Calculated properties

LiCuIn2Te4 (I-42m)
functional: r²SCAN+rVV10
net magnetic moment μ: 0.00 μB per atom

Ti₃Cu₂O (titanium copper oxide) (P4₁32, no. 213)
functional: r²SCAN
remark: the magnetic order is undecided
net magnetic moment μ: 0.00 μB per atom